r2SCAN gives ScGeF7 [P21/m] (remark: has imaginary modes) a phonon ω_min (imaginary modes negative) of -58 cm-1, a maximum phonon wavenumber of 740 cm-1 and a highest LO phonon frequency at Γ of 740 cm-1.